Simulation summary

| Formula | Space group | Case | Theory | Remark | Result |
|---|---|---|---|---|---|
| Ag₂In₂GeO₆ | No. 12 | - | DFT-r2SCAN | - | r.m.s. amplitude of vibration of silver parallel to the a axis at 298 K 0.161 Å; Ag rms displacement from equilibrium along b, ⟨u_b²⟩^(1/2), at 298 K 0.123 Å; rms vibrational amplitude of silver in the c direction at 298 K 0.091 Å; r.m.s. amplitude of vibration of indium parallel to the a axis at 298 K 0.065 Å; In rms displacement from equilibrium along b, ⟨u_b²⟩^(1/2), at 298 K 0.065 Å; rms vibrational amplitude of indium in the c direction at 298 K 0.108 Å |
| Pd₂ZnAl₈ | No. 12 | - | DFT-r2SCAN | - | interstitial electron count per f.u. 0.88 |
| strontium gallate | No. 14 | substitutional Mg impurity at the Ga site, Wyckoff 4e, fractional coordinates (0.4, 0.63, 0.59), defect formation energy minimized over allowed chemical potentials | r2SCAN with HSE06 band edges | - | defect formation enthalpy with the Fermi energy at midgap 0.95 eV |
| Ni₉InGa₂ | No. 123 | - | r2SCAN with spin–orbit coupling | - | magnetic anisotropy constant K 0.059 MJ/m³; magnetocrystalline energy 0.0057 meV per magnetic atom |
| GaPSe₂S₂ | No. 1 | - | r2SCAN+rVV10 | - | 1D u_rms(Ga) at 0 K 0.045 Å; 1D u_rms(P) at 0 K 0.047 Å; 1D u_rms(Se) at 0 K 0.046 Å; 1D u_rms(S) at 0 K 0.056 Å |
| Ce₃Au₃Bi₄ | No. 220 | at T = 600 K | r2SCAN+rVV10 | - | Γ_4ph as a percentage of Γ_total for heat-carrying phonons 10; percentage of lattice thermal conductivity from wave-like tunnelling 18 |
| Fm-3m PbTe(110) on Fdd2 Ag2O3(110) | - | - | r2SCAN+rVV10 with HSE06 band edges | this method missed its lab check | conduction band offset of PbTe with respect to Ag₂O₃ 0.02 eV |
| ZrCuSiAs | No. 129 | electrons | HSE06 with spin–orbit coupling | - | S at carrier concentration 1e+18 cm⁻³ and T = 300 K -6 μV K⁻¹; S at carrier concentration 1e+19 cm⁻³ and T = 300 K -6 μV K⁻¹; S at carrier concentration 1e+20 cm⁻³ and T = 300 K -5 μV K⁻¹ |
| CuFe₀.₇₅Al₀.₂₅S₂ | No. 122 | random alloy | DFT-r2SCAN | - | mixing enthalpy 5.2 meV/atom; interaction parameter Ω 0.111 eV per shared site; net magnetic spin moment μ_spin 0.00 μB/atom |
| Pmn21 Cu3PSe4(010) on Pnma SnS(100) | - | - | r2SCAN+rVV10 with HSE06 band edges | this method missed its lab check | conduction band offset of Cu₃PSe₄ with respect to SnS -0.42 eV |
| CaZrTaIr2 | I-4m2 | 193Ir Mössbauer spectrum | DFT-r2SCAN | - | quadrupole splitting ΔE_Q of Ir -3.87 mm/s; principal EFG component V_zz at the Ir site -24.4 ×10²¹ V/m²; asymmetry parameter η of the Ir EFG tensor 0.42 |
| BaMgSb₂ | No. 129 | 121Sb Mössbauer spectrum | r2SCAN+rVV10 | - | average Mössbauer isomer shift (IS) referenced to InSb -0.12 mm/s |
| CsRa₂Cr₂F₁₁ | No. 139 | - | r2SCAN with spin–orbit coupling | - | magnetic anisotropy constant K -0.029 MJ/m³; magnetocrystalline energy -0.026 meV per magnetic atom |
| silver tetrafluoroaurate | No. 140 | - | DFT-r2SCAN | - | principal EFG component V_zz at the Ag site 0.56 ×10²¹ V/m²; principal EFG component V_zz at the Au site -20.3 ×10²¹ V/m²; asymmetry parameter η of the Au EFG tensor 0.04; magnitude of the Au quadrupole coupling constant 268 MHz; position of the highest-frequency peak in the gold NQR spectrum 134 MHz |
| Mo₂CrB₂ | No. 71 | - | r2SCAN with spin–orbit coupling | - | orbital moment μ_L of Cr for spins parallel to the a axis 0.000 μ_B |
| NbIr | No. 123 | - | DFT-r2SCAN | - | principal EFG component V_zz at the Ir site 7.12 ×10²¹ V/m²; asymmetry parameter η of the Ir EFG tensor 0.00 |